Simulation summary

* ScMnRh6 (P4/mmm): r2SCAN ΔH$_{f}$ -0.42 eV per atom
* Sr2In3Ge2 (C2/m): r2SCAN ΔH$_{f}$ -0.45 eV per atom
* C$_{8}$H$_{8}$Br$_{2}$CoN$_{2}$S$_{2}$ (C2/c): r2SCAN+rVV10 ΔH$_{f}$ -0.15 eV per atom
* AlCu$_{2}$Ca (P6$_{3}$/mmc): r2SCAN ΔH$_{f}$ -0.28 eV per atom
* ordered YIn$_{0.75}$Al$_{0.25}$ (P4/mmm): r2SCAN ΔH$_{f}$ -0.56 eV per atom
* UPdGe (Pnma): r2SCAN ΔH$_{f}$ -0.66 eV per atom
* CoCu$_{2}$B$_{2}$O$_{6}$ (P2$_{1}$/c): r2SCAN+U ΔH$_{f}$ -1.74 eV per atom
* Ba3Au8Bi3 (C2/m): r2SCAN+rVV10 ΔH$_{f}$ -0.53 eV per atom